Calculations on CO2 on the siloxane-terminated α-quartz SiO2(0001) surface (coverage 0.70 per nm², intact) with r2SCAN+rVV10 (remark: not checked against measurements) yield an E_slab+ads − E_slab − E_ads,free of -0.22 eV.

With ωB97X-D3(BJ), we obtain for the transition state of the gas-phase abstraction Ir(EtCp)(cod) + H → Ir(cyclo[C(CH2CH2)CHCHCHCH])(cod) + H2 (doublet path; cod: 1,5-cyclooctadiene) an imaginary frequency ν‡ (absolute value) of 1356 1/cm, a Hirshfeld partial charge summed over the first reactant's atoms of 0.04 e and a N_α − N_β on the first reactant fragment of 0.62.